Simulation summary

HSE06 hybrid DFT run on rhombohedral CoIr7Ge8 (space group R3) (remark: doubtful: it includes the strain energy of another functional's geometry) finished: energy of mixing from CoGe and IrGe in the P213 structure = 11.02 meV/atom
DFT (PBEsol) run on MnCo3Ni4Al8 (space group I4/mmm) finished: formation energy = -0.60 eV per atom
DFT-LDA run on monoclinic CaSc4Se5 (space group C2/m), neutral Ca on the Sc site (site 1 of 2), 30-atom cell finished: density of states within about 0.4 eV of the Fermi level = 0.463 states/eV per atom
EAM (force field) run on hexagonal Au5Al (space group P-62m) (remark: without LO-TO splitting) finished: highest zone-center phonon = 215 cm⁻¹
r2SCAN meta-GGA run on orthorhombic V4W4Sn (space group Imm2) finished: density of states within about 0.4 eV of the Fermi level = 0.868 states/eV per atom
r2SCAN-L run on Ga5AlN5As (space group Cm) finished: density of states within about 0.4 eV of the Fermi level = 0.039 states/eV per atom
r2SCAN meta-GGA run on tetragonal Hf5Co2Au (space group I4/mcm), Ga dopant on an Au site, 1 in 4 finished: substitution energy = 0.28 eV
HSE06 hybrid DFT run on cubic TiMoCoAl (space group F-43m) finished: density of states within about 0.4 eV of the Fermi level = 0.283 states/eV per atom, spin polarisation near the Fermi level = 60.83 %, largest spin moment on one atom = 2.057 μB
DFT (PBEsol) run on orthorhombic La3Pt4Ge2Si2 (space group Immm), neutral interstitial La, 33-atom cell, from the pure elements finished: formation energy = 2.87 eV
HISS run on monoclinic HfZr5P6 (space group C2/m) finished: density of states within about 0.4 eV of the Fermi level = 0.412 states/eV per atom
r2SCAN meta-GGA run on Hf2ZnC (space group P63/mmc), (10-10) surface, 14.0 Å film finished: surface energy = 2.19 J/m²
PBE0-1/3 run on monoclinic HfZrSe4 (space group P2/m) finished: theoretical band gap = 2.10 eV